Calculated properties

Zn(NH3)2Cl [C2/c] was studied in r2SCAN+rVV10, where its reflectance at 450 nm equals 5 %, its reflectance at 550 nm equals 5 %, its reflectance at 633 nm equals 5 % and its reflectance at 650 nm equals 6 %.